Computed values

CH3 adsorbed on Si-terminated CoSi2(111) precovered with 5.4 Co per nm², 1.12 nm² cell
functional: rev-vdW-DF2
remark: the program warned about an electronic state
minimum adsorbate–surface C–Si distance: 1.97 Å
minimum adsorbate–surface C–Co distance: 2.21 Å
longest carbon-hydrogen bond length in the adsorbate: 1.14 Å